Calculated properties

When SiO2–La2O3–Ta2O5 glass (90.1 mol% SiO2, 5.5 mol% La2O3, 4.4 mol% Ta2O5) is calculated with a learned potential, the density is 2.944 g cm⁻³, the number density (ρN) is 63.73 atoms/nm³ and the average cation CN is 4.311. We ran r²SCAN+rVV10 on non-crystalline Hf0.57La0.32Al0.11O1.785 (remark: a learned potential made the glass) and found that its density is 7.775 g cm⁻³, its modulus of elasticity in tension is 121 GPa, its mean coordination of the cations is 6.41, its average bond length d_avg is 2.226 angstrom and its ΔE_form is -3.71 eV per atom.